First-principles data

Within GGA-PBEsol, trigonal AISe (AgInSe₂) [#156] is found to have a lowest optical phonon at the zone centre (negative if imaginary) of 24.93 cm⁻¹. Within PBEsol+D3(BJ), a neutral vacant Sb site (Va_Sb) in orthorhombic In₄PAs₂Sb [#25] (supercell size: 32 atoms) is found to have a largest spin moment on one atom of 0.048 μB. Within WC, the (001) face of magnesium monoxide (MgO) (6.3 Å slab) is found to have an electron affinity of 1.6 eV. When MgO (Fm-3m) is measured, the electron affinity is 1 eV. Within r²SCAN, the (110) face of tetragonal NiRuGe₂ [#123] (4.3 Å slab) is found to have a density of states within about 0.2 eV of the Fermi level of 0.585 states/eV per atom. Within r2SCAN+rVV10, In4TeSeS2 [Cm] (remark: doubtful: it includes the strain energy of another functional's geometry) is found to have an energy of formation of -0.6 eV per atom. The (10-10) surface of Hf3As2S3 [P-62m] (12.4 Å film) was studied in GGA-PBE, where its surface energy equals 1.3 J/m². Within HSE, rhombohedral Tl₃NSe₃ [#160] is found to have a theoretical band gap of 0.7 eV. Within r²SCAN, Cd substituting for Hg (Cd_Hg) in monoclinic ZnHg₂Te₃ [#5] (substitution level 1/8) is found to have a lattice constant a of 7.443 Å, a lattice constant b of 4.776 Å, a lattice constant c of 10.30 Å, a mean distance from the doped site to its 2 nearest neighbours of 2.783 Å and a change in volume per atom of -1.517 %. The (11-20) face of trigonal AlGa₂As₂Sb [#156] (8.2 Å slab) was studied in r²SCAN, where its surface energy equals 0.6 J/m². Within r2SCAN+rVV10, N substituting for S (site 1 of 3) in TiSnS3Se [P3m1] (under +1.6% of biaxial strain in the (0001) plane, 1 in 12) (remark: doubtful: it includes the strain energy of another functional's geometry) is found to have a substitution energy of 2.9 eV. rhombohedral Sn₂CdCaO₆ [#146] was studied in MACE-MPA-0+D3(BJ) (machine-learned potential), where its energy of formation equals -2.1 eV per atom. Within GGA-PBEsol, monoclinic LuYGe₂O₇ [#5] is found to have an energy of formation of -2.7 eV per atom. A neutral vacant S site (Va_S) (site 2 of 5) in monoclinic Zn₃Hg₂S₅ [#8] (30-atom supercell, elemental reference states) was studied in MACE-MPA-0 (machine-learned potential), where its defect formation energy equals 3.7 eV. Within vdW-DF-cx, In substituting for Sn (In_Sn) (next to 4 S and 2 Te) in orthorhombic Sn₂S₃Te [#46] (substitution level 1/8) is found to have a theoretical gap between filled and empty levels of 0.000 eV. Within MACE-MPA-0 (machine-learned potential), cubic Tc₃Co [#221] is found to have a shear modulus (Hill average) of 128.9 GPa, a Young's modulus (Hill average) of 338.9 GPa, a highest zone-centre vibration of the computed cell of 182.3 cm⁻¹, an energy of mixing from Tc and Co in the Fm-3m structure of -33.22 meV/atom, a Poisson's ratio (Hill average) of 0.314 and a longitudinal speed of sound in a polycrystal of 6.622 km/s. Within PET-OMat-S (machine-learned potential), trigonal SnGe₂ [#156] is found to have a volume of 28 Å³ per atom. A 2D slab of hexagonal boron nitride (BN) [#187] (4-layer slab) was studied in rev-vdW-DF2 (remark: doubtful), where its electron affinity equals 1.7 eV. In experiments on BN (cubic, F-43m), the electron affinity is -0.3 eV. Within GGA-PBE, a neutral Zr vacancy in rock-salt ZrC [Fm-3m] (32-atom cell, Zr-rich) is found to have a defect formation energy of 9.0 eV. Within B3LYP, a neutral Sb vacancy in InSb [P3m1] (36-atom cell) (remark: doubtful) is found to have a net spin moment of the cell of 1 μB. Within GGA-PBEsol, the (010) face of α-cesium fluorosulfinate (9.5 Å slab) is found to have an electron affinity of 2.3 eV. Neutral antisite As on the Ga sublattice (As_Ga) (site 3 of 4) in monoclinic AlGa₂PAs₂ [#6] (supercell size: 24 atoms) was studied in r²SCAN, where its theoretical gap between filled and empty levels equals 0.000 eV. Within HSE06@PBE, the (010) face of monoclinic Al₂GaAs₂P [#8] (4.0 Å slab) is found to have a theoretical band gap of 2.7 eV. A sheet of VOCl [Pmmn] (1 layer) was studied in PBE+D3(BJ), where its net moment equals 0.7 μB per atom. Al8P4Sb3As [R3m] was studied in PET-MAD-S 1.6 (machine-learned potential), where its volume equals 24 Å³ per atom. Within r²SCAN, Sc3AlN4 [R-3m] is found to have a theoretical band gap of 0.6 eV. tetragonal MgCaSr₂F₈ [#139] was studied in HSE03 (remark: doubtful: it includes the strain energy of another functional's geometry), where its energy of mixing from SrCaF4 and SrMgF4 in the P4/mmm structure equals 4.103 meV/atom. The (10-10) surface of NaBaP [P-62m] (13.6 Å film) was studied in PW91, where its ionization potential equals 1.7 eV. Within DFT-LDA, rhombohedral PbK₂P₃ [#166] is found to have a highest zone-centre vibration of the computed cell of 187.6 cm⁻¹. Within GGA-PBE, a neutral O vacancy in ZrO2 [P42/nmc] (24-atom cell) is found to have a largest shift of a host atom of 0.096 Å. Within PBEsol+D3(BJ), Ga substituting for Sn in SnSi2O6 [C2] (1 in 4) is found to have a theoretical widest gap near the Fermi level of 3.086 eV and a theoretical gap between filled and empty levels of 0.000 eV. Within MACE-MPA-0 (machine-learned potential), a neutral native Sb interstitial (Sbᵢ) in trigonal HgGeSb₂Te₅ [#156] (36-atom supercell, elemental reference states) (remark: doubtful: it includes the strain energy of another functional's geometry) is found to have a defect formation energy of 1.7 eV. Within r²SCAN, a neutral vacant Al site (Va_Al) in trigonal AlGa₂Sb₃ [#156] (supercell size: 24 atoms) is found to have a mean outward shift of the defect site's first shell of neighbours of -0.228 Å and a largest shift of a host atom of 0.280 Å.